Computed values

Cd₂Zn₂TeSe₃ (C2, No. 5) | r2SCANh | magnetic moment 0.00 Bohr magnetons per atom